trigonal Mo1 Se2 Te4 W2 (space group P3m1, trigonal)
functional: HSE06 + spin-orbit coupling
undoped carriers of each sign (300 K): 8.9e+15 per cm³
undoped carriers of each sign (600 K): 9.1e+17 per cm³
undoped carriers of each sign (900 K): 5.4e+18 per cm³

monoclinic Ba2 Ca1 O8 P2 (space group C2/m, monoclinic), holes in the valence band
functional: HSE06 + spin-orbit coupling
remark: The holes are so heavy that they may hop rather than move in bands, which the calculation assumes
Seebeck coefficient at 900 K (doping 1e+18 per cm³): 843 μV/K
Seebeck coefficient at 900 K (doping 1e+19 per cm³): 644 μV/K
Seebeck coefficient at 900 K (doping 1e+20 per cm³): 446 μV/K
Seebeck coefficient at 900 K (doping 1e+21 per cm³): 248 μV/K